Simulation summary

tetragonal GeO2, N_O-N_O complex, charge -1, spin 1/2, about C1 symmetry, nucleus: Ge with 5 O at 1.87 to 1.93 Å and 1 N at 1.90 Å, 1.9 Å from the atom with the most spin by HSE06 hybrid DFT (remark: the isotropic part lacks core polarization) => principal HFCC A(⁷³Ge), smallest in magnitude 18.4 MHz, ⁷³Ge hyperfine principal value A2 (ordered by magnitude) 18.5 MHz, ⁷³Ge principal hyperfine coupling constant (largest in magnitude) 19.9 MHz
Si dangling bond (backed by one Ge, one O and one Si) near the interface of HfO2/SiO2 on Si0.5Ge0.5(001) strained to Si, 0.4 Å into the Si0.5Ge0.5 from interface 4, the lower (001) face of Si0.5Ge0.5 against SiO2, total charge 0, reaction: Si• + HF → Si-F + H by r2SCAN meta-GGA (remark: one path at one site in one model; not checked against measurements) => E(separated products) − E(separated reactants) -0.35 eV
charge-compensated Ca-doped tetragonal Hf0.5Zr0.5O2 (P42/nmc) with Ca on 6.25% of cation sites and vacancies on 3.12% of O sites, clamped to the polar phase's (001) plane at 0% biaxial strain, in its own lowest orientation, one quasi-random Hf15Zr15Ca2O62 cell by HSE06 on r2SCAN+rVV10 geometries (remark: the same calculation in r2SCAN+rVV10 missed its lab check; the tetragonal cell is distorted, and is tetragonal only on average) => total energy difference with respect to the Pca2_1 ferroelectric film -4.5 meV per formula unit
4H-SiC in P63mc, Sc on Si's site next to interstitial O, 4H polytype, charge -1, Cs symmetry, local vibrational mode: the highest of 3, an asymmetric C-O-Si stretch by PBEsol at r2SCAN's lattice => harm. freq. 1209 cm⁻¹